DFT results

| Compound | Space group | Theory | Formation energy per atom [eV/atom] |
|---|---|---|---|
| monoclinic Eu3Hf3Sb4 | C2/m | r²SCAN | -0.8 |